First-principles data

SnGeSb4Te8, 2D sheet
functional: r2SCAN
unit-cell parameter a: 4.307 Å
b-axis length: 7.473 Å
vertical height h between the lowest and highest atoms: 10.97 Å

Sc3Te4 [P-1], I substituting for Te (4-fold site), 1 in 20
functional: GAM
DOS within ~0.4 eV of E_F: 0.514 states/eV per atom

NbIn [I4/mmm], lead at the indium position, 1 in 12
functional: r2SCAN+SOC
remark: doubtful: the cells may differ in a second way, such as a distortion that only some of them made, so their differences needn't come from the stated change
DOS within ~0.4 eV of E_F: 0.552 states/eV per atom

Sc3HfPd4 [R-3m], (11-20) surface, 6.9 Å film
functional: PBEsol
specific surface energy: 1.4 J m-2

Ta2Te3, chlorine at the tellurium position (site 2 of 3) in a sheet, 1 in 18
functional: PBEsol
work function φ: 4.6 eV

ZrTi3V2C6 [C2/m], iron at the vanadium position, 1 in 6
functional: PBEsol
DOS within ~0.4 eV of E_F: 0.356 states/eV per atom
degree of spin polarisation around E_F: -7.46 %
maximum local spin moment: 0.553 Bohr magnetons

ScTiMn4 [F-43m], Zr substituting for Sc, 1 in 4
functional: MS0
remark: doubtful: it includes the strain energy of another functional's geometry
substitution energy: -0.4 eV

Sc2Cu2Bi [P4/mbm]
functional: HSE06
DOS within ~0.2 eV of E_F: 0.248 states/eV per atom